Computed values

At the MACE-MPA-0 (machine-learned potential) level, YMgLa₂ (Fm3̄m, No. 225) shows a formation energy of 0.01 eV/atom.
According to MVS, L12 MnNi3 (Pm-3m) (+2% uniaxial strain along [110], other dimensions held) has a density of states within about 0.2 eV of the Fermi level of 0.743 states/eV per atom, a mean Fermi velocity of 3.451 10⁵ m/s, a spin polarisation near the Fermi level of -58.30 % and a largest spin moment on one atom of 3.578 μB. In the lab, unstrained MnNi3 (Pm-3m) shows an ordered moment of 3.2 μB (for Mn, ordered alloy).
According to GGA-PBEsol, W₂GaC (R3m, No. 160) has a lowest optical phonon at the zone centre (negative if imaginary) of 97.16 cm⁻¹.
According to GGA-PBEsol, Sr₂NCl (P6₃/mmc, No. 194) (remark: without LO-TO splitting) has a highest zone-center phonon of 446 cm-1.